VASP (PBEsol with hybrid band edges) gives As-doped ZnTe (10^17.9 cm⁻³) grown at 700 °C with an anion share of 0.1 a decimal logarithm of the hole number density per cubic centimetre of 17.76, an acceptor ionization energy of 0.0495 eV, a log10(compensating charge concentration [cm^-3]) of 15.62 and a supersaturation in energy terms of -0.429 eV.

r²SCAN gives antimony phosphate (C2/c, no. 15) a total magnetic moment per atom of 0.0 μ_B/atom.

r²SCAN+rVV10 predicts that the (10-1) surface of ZrSeS (C2/m) has a VBM depth below vacuum of 6.1 eV.

r²SCAN gives the (411) facet of thorium(IV) phosphide (I-43d, no. 220) (remark: may be polar) a specific surface energy of 1.3 J/m².

r²SCAN gives ThMg2 (Fd-3m) a theoretical density of 5.95 g/cm^3, an E_coh of 3.12 eV/atom and a density of states at the Fermi energy of 0.842 per eV per atom.

vdW-DF3-opt2 predicts that rucklidgeite (PbBi2Te4) has a total magnetic moment per atom of 0.0 μ_B/atom.

r²SCAN+rVV10 gives PuZrSb (I4/mmm, no. 139) an atomic volume of 26 Å³/atom.

r²SCAN+rVV10 gives Ba2YAlPo5 (Cmc21) a theoretical density of 7.00 g/cm^3, a signed distance to the hull of all other phases (positive above) of -5 meV atom⁻¹ and an E_coh of 4.07 eV/atom.

In the lab, Sn (I41/amd) shows a mean surface energy of 0.68 J/m² (at the melting point). GGA-PBE predicts that the (311) facet of α-tin (Fd-3m, no. 227) has a specific surface energy of 0.6 J/m².

HSE gives Na2SiTeO6 (P-1, no. 2) a theoretical minimum direct band gap of 4.55 eV.

Our DFT code (PBEsol) predicts that Si: silicon with 5 H added, structure d59152 has an energy referenced to the starting point of 0.06 eV.

r²SCAN predicts that Ce2SnS5 (Pbam) has an atomic volume of 22 Å³/atom.